## Zr3NbSi4 (Pm)
r²SCAN results
density of states within about 0.2 eV of the Fermi energy: 0.391 states/eV per atom

## InB3PSb3 (Pmm2)
PBEsol results
density of states within about 0.2 eV of the Fermi energy: 0.277 states/eV per atom

## epsilon1-Cu3Ge (#59), +0.75% biaxial strain in the (001) plane
LDA results
density of states within about 0.2 eV of the Fermi energy: 0.269 states/eV per atom

## trigonal CrGa2O4 (#164)
r²SCAN+rVV10 results
density of states within about 0.2 eV of the Fermi energy: 0.315 states/eV per atom
near-E_F spin polarization: 75.82 %
maximum spin magnetic moment on a single atom: 3.012 μB